First-principles data

Stillinger-Weber (force field) run on HgZnSTe (R3m) finished: V/N = 25.8 Å^3/atom
PBEsol run on cubic K₂SiF₆ (No. 225) finished: ε(0) = 5.7
r2SCAN run on MnCo (No. 187), uniaxially strained by -3% along [0001] finished: density of states N(E) averaged over approximately EF ± 0.2 eV = 1.222 states/eV per atom, mean carrier speed at the Fermi energy = 3.253 10⁵ m/s, E_strain = 14.83 meV per atom, applied uniaxial stress (σ > 0 for tension) = -15.88 GPa
PBE run on PbRu₂SnO₆ (No. 123), at p = 8 GPa finished: density of states N(E) averaged over approximately EF ± 0.2 eV = 0.917 states/eV per atom